First-principles data

## silicon [Fd-3m], iridium replacing silicon at the Shockley partial of 90° character, Burgers vector 1/6⟨112⟩, line along ⟨110⟩, glide plane (111), core structure: glide set, with the double-period reconstruction, one defect per 15.4 Å of line
dielectric-dependent r2SCAN hybrid on r2SCAN geometries results
remark: the same calculation in r2SCAN missed its lab check
binding energy to the dislocation (positive = attractive) for a mid-gap Fermi level, charge state -1 at the core and +1 in the bulk: 0.78 eV